Within r²SCAN, Al on Si's site next to interstitial O in diamond cubic Si [Fd-3m] (net spin 0 μB at charge +1 and 1 μB at charge 0) (remark: one charge is never the lowest (negative U); one charge would lose its carrier to a band; this method missed its lab check) is found to have a (+/0) thermodynamic transition level above the valence band edge of -0.08 eV and a donor ionization energy (+/0) of 0.86 eV.
A lanthanum–nitrogen defect pair (LaHf–NO) in o-HfO₂ [Pca2₁] (most stable geometry for each charge state) was studied in r²SCAN (remark: its two charges lie on unlike sites or axes; not checked against measurements), where its (+/0) thermodynamic transition level above the valence band edge equals 1.16 eV, its pressure dependence of the (+1/0) level above E_V, d(E_T − E_V)/dP equals -8 meV/GPa and its shift per unit pressure of the (+1/0) trap depth measured from the conduction band edge, E_C − E_T equals 19 meV/GPa.
A beryllium–zirconium defect pair (BeAl–ZrAl) in AlN (most stable geometry for each charge state) was studied in DD-r2SCAN (remark: not checked against measurements), where its acceptor ionization energy (0/-) equals 5.55 eV, its pressure dependence of the (0/-1) level above E_V, d(E_T − E_V)/dP equals 13 meV/GPa and its shift per unit pressure of the (0/-1) trap depth measured from the conduction band edge, E_C − E_T equals 31 meV/GPa.
Within DD-RSH-CAM, a potassium atom occupying a silicon lattice site (KSi) in tetragonal ZrSiO₄ [I4₁/amd] is found to have a (2+/+) thermodynamic transition level above the valence band edge of 2.73 eV, a (2+/+) thermodynamic transition level below the conduction band edge of 5.27 eV, a (-/3-) thermodynamic transition level above the valence band edge of 4.16 eV and a (-/3-) thermodynamic transition level below the conduction band edge of 3.84 eV.
A carbon–yttrium defect pair (CO–YZr) in ordered Hf₀.₅Zr₀.₅O₂ [Pc] (ordered alloy, ground-state structure in each charge state) was studied in HSE (remark: its two charges lie on unlike sites or axes; not checked against measurements), where its (2+/+) thermodynamic transition level above the valence band edge equals 3.00 eV, its pressure dependence of the (+2/+1) level above E_V, d(E_T − E_V)/dP equals -17 meV/GPa and its shift per unit pressure of the (+2/+1) trap depth measured from the conduction band edge, E_C − E_T equals 28 meV/GPa.